{"formula": "B₂CoOs₄Sc₂W", "sg": "P4/mbm", "xc": "DFT-PBEsol", "density [g cm⁻³]": 14.30, "E_hull (compound itself excluded from the hull) [meV per atom]": -12, "DOS at the Fermi level [per eV per atom]": 0.48}
{"formula": "orthorhombic lanthanum ferrite", "sg": "Pnma", "xc": "DFT-r2SCAN", "density [g cm⁻³]": 6.64, "E_hull (compound itself excluded from the hull) [meV per atom]": -70, "cohesive energy per atom [eV atom⁻¹]": 6.21, "measured": "density = 6.656 g/cm³ (orthorhombic perovskite, Pbnm setting, X-ray density)"}
{"formula": "BIn₂", "sg": "C2/m", "xc": "DFT-r2SCAN", "density [g cm⁻³]": 6.42, "cohesive energy per atom [eV atom⁻¹]": 3.61, "DOS at the Fermi level [per eV per atom]": 0.31}
{"formula": "Y2CoN2", "sg": "I4/mmm", "xc": "DFT-PBEsol", "density [g cm⁻³]": 6.31, "E_hull (compound itself excluded from the hull) [meV per atom]": 139, "DOS at the Fermi level [per eV per atom]": 0.56}
{"formula": "SrZnTe2", "sg": "Pnma", "xc": "DFT-r2SCAN", "density [g cm⁻³]": 4.98, "E_hull (compound itself excluded from the hull) [meV per atom]": 181, "cohesive energy per atom [eV atom⁻¹]": 3.08}
{"formula": "BCoO₅Ru", "sg": "P2₁/c", "xc": "r2SCAN+U", "density [g cm⁻³]": 4.97, "E_hull (compound itself excluded from the hull) [meV per atom]": 108}
{"formula": "MgMn₂P₄Rh₂", "sg": "Cmcm", "xc": "r2SCAN+rVV10", "density [g cm⁻³]": 5.71, "E_hull (compound itself excluded from the hull) [meV per atom]": 121, "cohesive energy per atom [eV atom⁻¹]": 4.46, "DOS at the Fermi level [per eV per atom]": 0.18}
{"formula": "NaSbSr", "sg": "P6₃/mmc", "xc": "r2SCAN+rVV10", "density [g cm⁻³]": 4.18, "E_hull (compound itself excluded from the hull) [meV per atom]": 62, "cohesive energy per atom [eV atom⁻¹]": 2.92}
{"formula": "BiNbO₅Sr", "sg": "P2₁/c", "xc": "r2SCAN+rVV10", "density [g cm⁻³]": 6.08, "E_hull (compound itself excluded from the hull) [meV per atom]": 66, "cohesive energy per atom [eV atom⁻¹]": 5.79}
{"formula": "Ti2Nb3Fe10Sn5", "sg": "Immm", "xc": "DFT-r2SCAN", "density [g cm⁻³]": 8.61, "E_hull (compound itself excluded from the hull) [meV per atom]": 58, "cohesive energy per atom [eV atom⁻¹]": 4.65, "DOS at the Fermi level [per eV per atom]": 0.53}
{"formula": "Ga₄MnN₄V₇", "sg": "P6₃mc", "xc": "DFT-r2SCAN", "density [g cm⁻³]": 6.63, "cohesive energy per atom [eV atom⁻¹]": 4.97, "DOS at the Fermi level [per eV per atom]": 0.488}
{"formula": "O₅Sc₂Zr", "sg": "Cc", "xc": "DFT-r2SCAN", "density [g cm⁻³]": 4.36, "E_hull (compound itself excluded from the hull) [meV per atom]": 59, "cohesive energy per atom [eV atom⁻¹]": 7.25}